formula  symmetry  method  mean bond length between the Ag site and its 10 nearest neighbours [Å]
Ag  C2/m  DFT (PBE)  2.930